First-principles data

Crystal	Symmetry	System	Functional	Result
Ge2 Si3 Sn1	P3m1	under biaxial strain of +1.2% in the (0001) plane	GFN1-xTB (tight binding)	wavenumber of the lowest-lying optical phonon at the Brillouin zone centre (negative if imaginary) 40.34 cm^-1
O1 Pb1	-	freestanding sheet, uniaxial strain of +2% parallel to the shortest primitive vector	rev-vdW-DF2	conduction band minimum below the vacuum level 2.17 eV